At the r2SCAN meta-GGA level, Tl2BaPtO4 (I-4m2) shows an atomic volume of 18 Å3/atom.
At the HSE06 hybrid DFT level, Ag2PbGeO4 (No. 23) shows an energy at which optical absorption first reaches 10 per micrometre of 3.309 eV, a R at 589 nm of 17.30 %, an optical constant n at 589 nm of 2.424, an extinction coefficient κ (λ = 589 nm) of 0.000, an optical constant n at 193 nm of 2.069 and an extinction coefficient κ (λ = 193 nm) of 1.296.
According to r2SCAN meta-GGA, Cu2ScLaCa2Se6 (No. 6) (remark: doubtful) has a CBM effective mass of 0.57 m_0.
At the HSE06@PBE level, Ta2Mg4O9 (No. 158) shows a calculated electronic band gap of 6.2 eV.
According to r2SCAN meta-GGA, BaB2GeO6 (R-3) has a heat of formation of -2.6 eV per atom.
At the DFT (PBEsol) level, ordered Cd0.5Zn0.5O (No. 122) shows a heat of formation of -1.2 eV per atom.
According to r2SCAN meta-GGA, Rh8Ge (No. 139) (+3% biaxial strain in the (110) plane) has an a-axis length of 8.026 angstrom, a lattice constant c of 3.932 angstrom, a D_calc of 11.78 g/cm³, an average distance from each atom to its closest neighbor of 2.628 angstrom, a shortest bond length from Ge to its first coordination sphere of 2.626 angstrom and a distance from Ge to its farthest first-shell neighbor of 2.855 angstrom.
At the N12 level, TlKCl2 (No. 166) shows an atomic volume of 32 Å3/atom.
At the r²SCAN-L level, Sc2TeN (P4/mmm) shows an electronic DOS in a window of about ±0.2 eV centered on the Fermi energy of 0.380 states/eV per atom and an average electron speed at the Fermi level of 5.790 10⁵ m/s.
According to PET-MAD-S 1.6 (machine-learned potential), ordered Zr0.375Hf0.625Si (No. 6) (remark: without LO-TO splitting) has an ω_max(Γ) of 413 1/cm.
At the DFT (PBEsol) level, Ba4Ta2O9 (P63/m) (-2.4% uniaxial strain along [1-100]) (remark: without LO-TO splitting) shows an ω_max(Γ) of 795 1/cm.
At the r2SCAN meta-GGA level, hafnium monosilicide (No. 225) shows a bulk elastic modulus of 124 GPa.